First-principles data

Crystal, Symmetry, Method, Remark, ΔE_mix vs. P4/nmm CaFAt and P4/nmm CaClAt [meV atom⁻¹]
Ca4ClF3At4, I-42m, mBEEF, doubtful: it includes the strain energy of another functional's geometry, 43.84
Ca4Cl3FAt4, I-42m, HSE06+D3, doubtful: the cell and its end members may not have kept one structure, 43.20